Simulation summary

Calculations on an O atom (bonded to 4 Ga at 1.88 to 2.25 Å) in Ga₂O₃ with an amorphous structure (defect-free quenched configuration #6) with HSE06 on r2SCAN geometries (remark: such values missed their lab check; a learned potential made the glass) yield a quadrupole coupling C_Q of ¹⁷O of 3.53 MHz.
Calculations on Si–O bond cleavage in Si(OH)F₂-OSiH₃ (a cluster model of SiO₂) by H₃PO₄ in aqueous solution (microsolvated by 2 extra waters, 1 mol/L etchant, associative route) with r2SCAN-D4/SMD//B3LYP-D4 (remark: this method missed its lab check) yield a Gibbs energy of the reactant complex relative to the separated reactants (25 °C) of 2.4 kJ/mol, a Gibbs energy of the first transition state relative to the separated reactants (Si-O forms, 25 °C) of 21.5 kJ/mol, a Gibbs energy of the first intermediate relative to the separated reactants (adduct, 25 °C) of 9.1 kJ/mol, a Gibbs energy of the second intermediate relative to the separated reactants (adduct, 25 °C) of 41.9 kJ/mol and a Gibbs energy of the product complex relative to the separated reactants (25 °C) of 25.5 kJ/mol.
Calculations on OH⁻-induced rupture of the Si–Si bond in the model SiGe cluster SiF₃-Si(SiH₃)₂GeH₃ in water (microsolvated by 3 extra waters, 1 mol/L etchant, associative route) with LC-ωPBE-D3(BJ)/SMD//B3LYP-D4 (remark: this method missed its lab check) yield a Gibbs energy of the product complex relative to the separated reactants (25 °C) of -150.1 kJ/mol.
Calculations on C on Si's site next to Zr on Si's site in α-quartz SiO2 [P3221] (charge -1, spin 1/2, about C1 symmetry) with r2SCAN on HSE06 geometries (remark: a lower, rearranged state exists) yield a net spin on all the C atoms of 0.65 electrons, a net spin on all the O atoms of 0.31 electrons, a net spin on all the Si atoms of 0.01 electrons and a net spin on all the Zr atoms of 0.04 electrons.